Rb5Li6B11O22 (space group C2, No. 5)
functional: rVV10
formation energy from the elements: -2.46 eV per atom

Sr2PbO4-type Cd2SnO4
functional: PBEsol
formation energy from the elements: -1.39 eV per atom